Computed values

* (0001)-oriented α-Al2O3 with its surface hydroxylated to 15.3 bridging OH per nm², intact adsorbed GaF3, adsorption density 0.73 nm⁻²: r2SCAN on r2SCAN+rVV10 geometries E_vac(with adsorbate) − E_vac(without adsorbate) 1.01 eV
* Bi-doped Ge (Fd-3m, 2.0×10²⁰ cm⁻³, 0.463 at.% substitutional Bi), neutral dopants arranged periodically, fixed undoped r2SCAN cell, without spin-orbit interaction, E_c evaluated at L: LAK on r2SCAN geometries (remark: not checked against measurements) computed bandgap of the undoped material 0.754 eV
* one Ar atom on free-standing monolayer 1H-MoS2 with O in place of one S of the upper face, in its physisorption well on the upper side: HSE06-D3(BJ) on r2SCAN+rVV10 geometries computed Γ-point band gap (81-atom sheet supercell) 2.12 eV
* beta-Si3N4, Rh at the Si position (Rh_Si), μ_tot(q = -1) = 2 μB, μ_tot(q = -2) = 3 μB: DFT-HSE06 double acceptor level (-1/-2) above E_v 3.32 eV, double acceptor level (-1/-2) below E_c 2.45 eV